Computed values

At the r²SCAN level, the Ti-Pd-Pt compound Ti$_2$Pd$_5$Pt$_5$ (C2/m, no. 12) shows a formation enthalpy of -0.60 eV atom⁻¹.
According to r²SCAN, the Rh-Ir compound RhIr$_4$ (I4/m, no. 87) has a formation enthalpy of -0.02 eV atom⁻¹.
According to r2SCAN+U+rVV10, Cu2RuO5 (I4mm) has a formation enthalpy of -0.75 eV atom⁻¹.
According to r2SCAN+rVV10, lithium gallate (Pna2$_1$, no. 33) has a formation enthalpy of -2.25 eV atom⁻¹.
According to r2SCAN+rVV10, Mg3CdS4 (Pm-3m) has a formation enthalpy of -1.44 eV atom⁻¹.
According to r²SCAN, orthorhombic AlNi4Dy (Cmmm) has a formation enthalpy of -0.51 eV atom⁻¹.
According to vdW-DF-cx, rhodium diarsenide (P2$_1$/c, no. 14) has a formation enthalpy of -0.51 eV atom⁻¹.
At the r²SCAN level, the Nd-Ir-Cu compound Nd$_2$IrCu (P2$_1$/m, no. 11) shows a formation enthalpy of -0.54 eV atom⁻¹.
According to r²SCAN, FeIr3Al4 (P4/mmm) has a formation enthalpy of -0.84 eV atom⁻¹.
According to r²SCAN, Na7Ti16O32 (I-42m) has a formation enthalpy of -3.01 eV atom⁻¹.
According to HSE06, FeB2O4 (C2/c) has a formation enthalpy of -2.25 eV atom⁻¹.
At the HSEsol level, K$_2$BiCl$_5$ (potassium bismuth chloride) (Pnma, no. 62) shows a formation enthalpy of -1.63 eV atom⁻¹.
According to HSE06, lithium scandate (I4$_1$/amd, no. 141) has a formation enthalpy of -3.13 eV atom⁻¹.
According to r²SCAN, Cs$_{12}$Ir$_3$MoF$_{28}$ (cesium iridium molybdenum fluoride) (Immm, no. 71) has a formation enthalpy of -2.63 eV atom⁻¹.
At the PBEsol level, Sc$_3$ZrO (scandium zirconium oxide) (Pm$\bar{3}$m, no. 221) shows a formation enthalpy of -1.17 eV atom⁻¹.
According to r²SCAN, Ta7V6 (R-3m) has a formation enthalpy of -0.06 eV atom⁻¹.